First-principles data

Q: What does optB88-vdW give for V_Y^{0} (18-fold site) in hexagonal YNi2Al3 (space group P6/mmm) (36-atom cell)?
A: The density of states within about 0.4 eV of the Fermi level is 0.468 states/eV per atom.

Q: What does r2SCAN give for P_i^{0} in tetragonal SrRh2P2 (space group I4/mmm) (25-atom cell)?
A: The density of states within about 0.4 eV of the Fermi level is 0.607 states/eV per atom.

Q: What does PBEsol give for a neutral Pt vacancy (next to 6 Mg and 6 Pt) in MgPt2 (space group I41/amd) (24-atom cell)?
A: The density of states within about 0.4 eV of the Fermi level is 0.529 states/eV per atom.

Task: estimate the PBEsol result for V_Fe^{0} in tetragonal Ta2FeB2 (space group P4/mbm) (30-atom cell).
Answer: density of states within about 0.4 eV of the Fermi level 0.472 states/eV per atom, spin polarisation near the Fermi level 40.37 %, net spin moment of the cell 7.397 μB and largest spin moment on one atom 1.542 μB

Q: What does r2SCAN+SOC give for Zr_Ta in tetragonal TaRu3Al2 (space group P4/mmm) (1 in 4)?
A: The density of states within about 0.4 eV of the Fermi level is 0.428 states/eV per atom.

Task: estimate the r2SCAN result for Pu2O3 (space group P-3m1) (remark: doubtful).
Answer: density of states within about 0.4 eV of the Fermi level 0.807 states/eV per atom and spin polarisation near the Fermi level 100 %

Q: What does r2SCAN give for Al_Zn in hexagonal YRh2Zn3 (space group P6/mmm) (1 in 18)?
A: The density of states within about 0.4 eV of the Fermi level is 0.568 states/eV per atom.

Q: What does rVV10 give for MnPdTe2 (space group R3m)?
A: The density of states within about 0.4 eV of the Fermi level is 0.536 states/eV per atom, the spin polarisation near the Fermi level is 24.59 % and the largest spin moment on one atom is 3.695 μB.

Q: What does r2SCAN+SOC give for Ge_Al (site 1 of 3) in monoclinic TiAl5 (space group C2/m) (1 in 30)?
A: The density of states within about 0.4 eV of the Fermi level is 0.576 states/eV per atom.

Q: What does TM give for trigonal Ti2As (space group P31m)?
A: The density of states within about 0.4 eV of the Fermi level is 0.967 states/eV per atom.

Task: estimate the rVV10 result for Si_As in trigonal Sb4AsTe7 (space group P-3m1) (1 in 4).
Answer: density of states within about 0.4 eV of the Fermi level 0.356 states/eV per atom

Task: estimate the r2SCAN+SOC result for V_Ir^{0} in tetragonal IrCu2Al9 (space group P4/mmm) (48-atom cell).
Answer: density of states within about 0.4 eV of the Fermi level 0.336 states/eV per atom

Task: estimate the r2SCAN+SOC result for C_N (site 1 of 2) in hexagonal Ti4GeN3 (space group P6_3/mmc) (16.7% C).
Answer: density of states within about 0.4 eV of the Fermi level 0.405 states/eV per atom

Q: What does r2SCAN give for a neutral La vacancy (next to 2 Ir) in La5IrGa2 (space group Pbam) (32-atom cell)?
A: The density of states within about 0.4 eV of the Fermi level is 0.945 states/eV per atom.

Q: What does HSE06 give for Zn substituting for Ag (site 2 of 6) in Ag3Al5 (space group P3m1) (5.56% Zn) (remark: doubtful: the k-mesh, or the interpolation on it, may be too coarse)?
A: The density of states within about 0.4 eV of the Fermi level is 0.311 states/eV per atom.

Task: estimate the r2SCAN+SOC result for Cl_F in rhombohedral PtAgF6 (space group R-3) (1 in 24).
Answer: density of states within about 0.4 eV of the Fermi level 0.645 states/eV per atom